Computed values

According to transition-state theory on r2SCAN+rVV10, the reaction O-H* + SnI4 → O-SnI3* + HI (first ligand exchange) on SiO2(101) (α-cristobalite, 4.9 single silanols/nm²) (1.63 nm² cell) (remark: this method missed its lab check on barriers) has a log10 of the rate of crossing the barrier in s⁻¹ (from the gas at 1 Torr, per free site, 100 °C) of -6.8, a log10 of the rate of crossing the barrier in s⁻¹ (from the gas at 1 Torr, per free site, 200 °C) of -5.7, a log10 of the rate of crossing the barrier in s⁻¹ (from the gas at 1 Torr, per free site, 300 °C) of -4.9, a log10 of the rate of crossing the barrier in s⁻¹ (from the gas at 1 Torr, per free site, 400 °C) of -4.4, a log10 of the rate constant of crossing the barrier in s⁻¹ (from the adsorbed state, 100 °C) of -2.6 and a log10 of the rate constant of crossing the barrier in s⁻¹ (from the adsorbed state, 200 °C) of 0.3.